Calculated properties

SiC (Imm2)
functional: AM05
ΔH_f: 0.11 eV/atom
expt.: SiC (phase not stated): formation enthalpy -15 kcal/mol, or -0.325 eV/atom (298 K)

Ti3Sr2BaO9 (P-3m1)
functional: r2SCAN meta-GGA
ΔH_f: -3.48 eV/atom

SnZn2SiO6 (R3)
functional: r2SCAN meta-GGA
ΔH_f: -2.01 eV/atom

VTaS5 (I4mm)
functional: DFT (PBE)
ΔH_f: -0.42 eV/atom

TaNbMo2 (Pmmm)
functional: DFT (PBEsol)
ΔH_f: -0.09 eV/atom

WVTi (Imma)
functional: PET-OMat-S (machine-learned potential)
ΔH_f: 0.00 eV/atom

ZrCrN2 (R-3m)
functional: DFT-LDA
ΔH_f: -1.41 eV/atom

Nb4Ta2S15 (Cm)
functional: DFT (PBEsol)
ΔH_f: -0.74 eV/atom